Calculated properties

## TeOSe (P21/m)
r²SCAN+D3(BJ) results
lattice parameter a: 4.282 Å
lattice parameter b: 3.699 Å
unit-cell parameter c: 7.888 Å

## SrAl2Ge2O8 (P-3, no. 147), sulfur replacing oxygen (S_O) (2-fold site), substitution level 1/24
r²SCAN+D3(BJ) results
substitutional energy: 3.72 eV

## YRuIn3 (Pm-3m), Pt substituting for Ru, 1 in 6
r²SCAN+rVV10 results
remark: doubtful: it includes the strain energy of another functional's geometry
substitutional energy: -1.11 eV

## SrGaTaO5 (C2/c)
GGA-PBEsol results
theoretical electronic band gap: 3.55 eV

## LaPd2Au (Pmma, no. 51), (001) surface plane, 20.5 Å thick film
HISS results
D(E) averaged from about 0.2 eV below to about 0.2 eV above E_F: 0.292 states/eV per atom

## YTi2Pd9 (P4/mmm, no. 123), neutral antisite titanium on the palladium sublattice (Ti_Pd) (site 2 of 4), 24-atom supercell, elemental reference states
r²SCAN results
E_f: 1.04 eV

## MgCu2O3 (Pmmn), P substituting for Mg, 1 in 8
r²SCAN results
D(E) averaged from about 0.4 eV below to about 0.4 eV above E_F: 0.428 states/eV per atom

## Ru4IrNiAl4 (P4mm, no. 99), (110) surface plane, 8.3 Å thick film
DFT-LDA results
remark: doubtful: it includes the strain energy of another functional's geometry
surface energy γ: 2.57 J/m2